DFT results

Q: What does r2SCAN on HSE06 geometries give for In_Ga-F_i in GaN (charge 0, spin 1/2, about C1 symmetry, nucleus: F with 2 Ga at 1.86 to 2.01 Å, part of the defect, 2.19 Å from the atom with the most spin) (remark: this charge is never the stable one; in a test radical the isotropic part was over 25% off the all-electron value)?
A: The Fermi contact hyperfine constant for ¹⁹F is 280 MHz and the anisotropic ¹⁹F hyperfine constant b (A∥ = a + 2b) is 139 MHz.

Task: estimate the HSE06 hybrid DFT result for Ba_Hf-F_O in m-HfO2 (charge 0, spin 1/2, on the O site with 3 Hf at a mean 2.08 Å, about C1 symmetry, nucleus: F with 2 Hf at 2.06 to 2.19 Å and 1 Ba at 2.40 Å, part of the defect, 4.95 Å from the atom with the most spin) (remark: this charge is never the stable one; in a test radical the isotropic part was over 25% off the all-electron value).
Answer: Fermi contact hyperfine constant for ¹⁹F -0.01 MHz and anisotropic ¹⁹F hyperfine constant b (A∥ = a + 2b) 1.20 MHz

Q: What does r2SCAN on HSE06 geometries give for F on O's site next to Si on Hf's site in HfSiO4 (space group I41/amd) (charge +2, spin 1/2, about C1 symmetry, nucleus: F with 1 Si at 1.64 Å and 1 Hf at 2.47 Å, part of the defect, 2.82 Å from the atom with the most spin) (remark: in a test radical the isotropic part was over 25% off the all-electron value)?
A: The Fermi contact hyperfine constant for ¹⁹F is -10.2 MHz and the anisotropic ¹⁹F hyperfine constant b (A∥ = a + 2b) is 2.06 MHz.

Task: estimate the PBEsol on HSE06 geometries result for Ca_Ga-F_O in β-Ga2O3 (charge +1, spin 1/2, on the O site with 3 Ga at a mean 1.91 Å and the Ga site with 6 O at a mean 2.00 Å, about C1 symmetry, nucleus: F with 2 Ga at 1.90 to 2.18 Å and 1 Ca at 2.24 Å, part of the defect, 3.58 Å from the atom with the most spin) (remark: in a test radical the isotropic part was over 25% off the all-electron value).
Answer: Fermi contact hyperfine constant for ¹⁹F -0.39 MHz and anisotropic ¹⁹F hyperfine constant b (A∥ = a + 2b) 0.68 MHz